DFT results

Calculations on the band of the Si-O stretch of OH bonded to Si (mixed with the motion of the slab's own bonds; bend of OH bonded to Si; 5 modes per cell) at the reacting site before the step O-Ru(C5H5)* + HCOOH → O-Ru(O2CH)* + CpH (earlier: RuCp2 binds at O-H and loses Cp as CpH) on SiO2(101) (α-cristobalite, 4.9 single silanols/nm²) (slab model with a cell area of 1.6 nm²) with DFT (PBEsol) yield a mean length of the stretching bonds of 1.640 Å.